polar orthorhombic (Pca21) Hf0.5Zr0.5O2 with Ga on 6.25% of the cation sites and compensating vacancies on 1.56% of the O sites, Hf15Zr15Ga2O63 SQS (one configuration), (001) film, in-plane strain +1% biaxial, single domain, long axis labelled 1, polarization axis labelled 3 with its sense taken from the fluorite parent; DFT (r2SCAN) (remark: not checked against measurements); piezoelectric constant e33 -1.47 C/m²; piezoelectric constant e31 -2.47 C/m²; piezoelectric constant e32 -1.67 C/m²; piezoelectric constant e15 -0.46 C/m²; piezoelectric constant e24 0.78 C/m²
gaseous MoS3, name: molybdenum trisulfide; ωB97M-V//ωB97X-D3(BJ) (remark: spin-contaminated); change in the cation's energy on relaxing from the neutral's geometry (the cation is rearranged) -0.59 eV
amorphous SiO2 film surface with an areal OH density of 4.1/nm², reaction O-[C4H12NSi]* + Hf(OiPr)4 → O-Hf(OiPr)3* + [C4H12NSi]OiPr (Hf(OiPr)4 = tetraisopropoxohafnium) at a full inhibitor layer of bis(dimethylamino)dimethylsilane (bound by SiMe2(NMe2)2 + H* → SiC4H12N* + C2H7N; 2.1 per nm²), less one molecule per cell,, supercell area of 1.45 nm²; rev-vdW-DF2//r²SCAN+rVV10 (remark: not checked against measurements; an unconfirmed saddle; one patch of a glass that a learned potential made; the reference layer relaxed to a lower form; the slab has a lower form); transition-state energy (relative to the separated reactants) 0.67 eV
Ni in No. 225, N–vacancy complex, FM, N coordinated by 5 Ni, including the vacancy formation energy, relative to N2 gas; r²SCAN on rescaled RPBE geometries (remark: not checked against measurements; this functional tends to overestimate metals' moments); solution energy (without zero-point energy) 2.16 eV; solution energy (with zero-point energy from RPBE) 2.18 eV